r²SCAN+rVV10 gives the reaction O-H* + SiMe3(NMe2) → O-SiMe3* + HNMe2 (first ligand exchange) on dried amorphous SiO2, with strained, exposed Si and 1.4 free OH per nm² (surface cell area 1.45 nm²) (remark: this method missed its lab check on barriers; a more strongly bound state lies off this path; one patch of a glass that a learned potential made) an activation barrier (from the adsorbed state) of 0.58 eV and an overall barrier (largest rise from any state to a later one, desorption included) of 0.58 eV.